{"compound": "tetragonal CrCo4", "space_group": "I4/m", "method": "LDA (VWN)", "remark": "doubtful", "magnetic moment per atom [μB per atom]": 0.76}
{"compound": "Eu2Ag6AlGa3", "space_group": "P-6m2", "method": "r2SCAN meta-GGA", "magnetic moment per atom [μB per atom]": 1.23}
{"compound": "rhombohedral NaCeS2", "space_group": "R-3m", "method": "SCAN0", "magnetic moment per atom [μB per atom]": 0.25}
{"compound": "trigonal Sm2O2S", "space_group": "P-3m1", "method": "DFT-LDA", "magnetic moment per atom [μB per atom]": 2.00}
{"compound": "monoclinic FeCo2InGa3", "space_group": "C2/m", "method": "DFT (PBEsol)", "remark": "doubtful", "magnetic moment per atom [μB per atom]": 0.04}
{"compound": "MgVI3Br", "space_group": "C2/m", "method": "vdW-DF-cx", "magnetic moment per atom [μB per atom]": 0.50}
{"compound": "tetragonal Ni5PtRh2", "space_group": "I4/mmm", "method": "DFT (PBEsol)", "magnetic moment per atom [μB per atom]": 0.46}
{"compound": "PrCo2B2", "space_group": "I4/mmm", "method": "HSE06 hybrid DFT", "magnetic moment per atom [μB per atom]": 0.38, "measured": "saturation moment per atom = 0.334 μB"}
{"compound": "FeRu3Al4", "space_group": "P4/mmm", "system": "on the lattice of FeNi3Al4", "method": "HSE06 hybrid DFT", "magnetic moment per atom [μB per atom]": 0.31}
{"compound": "FeCoB2", "space_group": "Imm2", "system": "on the lattice of FeRuB2", "method": "OFR2", "magnetic moment per atom [μB per atom]": 0.30}
{"compound": "monoclinic Cr2GaC", "space_group": "C2/m", "method": "r2SCAN meta-GGA", "magnetic moment per atom [μB per atom]": 1.05}
{"compound": "trigonal Ce2O2Te", "space_group": "P-3m1", "method": "PBEsol+SOC", "magnetic moment per atom [μB per atom]": 0.38}
{"compound": "hexagonal GdHBr2", "space_group": "P6_3/mmc", "method": "LDA (VWN)", "magnetic moment per atom [μB per atom]": 1.75}
{"compound": "tetragonal MnZnSi", "space_group": "I4/mmm", "method": "MGGAC", "remark": "doubtful", "magnetic moment per atom [μB per atom]": 0.26}
{"compound": "VTe2", "space_group": "P-3m1", "system": "+1.2% shear strain between [1-100] and [0001]", "method": "r2SCAN+SOC", "remark": "doubtful: the cells may be in different spin or electronic states, so their differences needn't come from the stated change", "magnetic moment per atom [μB per atom]": 0.44}
{"compound": "MnGa4", "space_group": "Im-3m", "system": "-1% biaxial strain in the (111) plane", "method": "rVV10", "magnetic moment per atom [μB per atom]": 0.00}
{"compound": "rhombohedral AuCrS2", "space_group": "R-3m", "system": "ε_biax = +2% in the (10-10) plane, all other strains zero", "method": "r2SCAN50", "magnetic moment per atom [μB per atom]": 0.00}
{"compound": "tetragonal Ti4TaAg3Al2", "space_group": "P4mm", "system": "lattice fixed to that of Ti4TaRu3Al2", "method": "AM05", "magnetic moment per atom [μB per atom]": 0.04}
{"compound": "monoclinic VSeBr", "space_group": "P2_1/m", "method": "mTASK", "magnetic moment per atom [μB per atom]": 0.67}
{"compound": "tetragonal Hf2VRu", "space_group": "P4/mmm", "method": "HISS", "remark": "not the ground state", "magnetic moment per atom [μB per atom]": 0.75}
{"compound": "trigonal BaCoSiO6", "space_group": "P312", "system": "lattice fixed to that of BaIrSiO6", "method": "HSE12s", "magnetic moment per atom [μB per atom]": 0.33}
{"compound": "tetragonal CoNiAl2", "space_group": "P4/mmm", "method": "r2SCAN+SOC", "magnetic moment per atom [μB per atom]": 0.25}
{"compound": "tetragonal Pb2Fe2OS2F2", "space_group": "I4/mmm", "system": "(001)-plane biaxial strain: -3%", "method": "HISS", "magnetic moment per atom [μB per atom]": 0.89}
{"compound": "orthorhombic TiAg2Au", "space_group": "Fmmm", "method": "PBEsol+SOC", "magnetic moment per atom [μB per atom]": 0.18}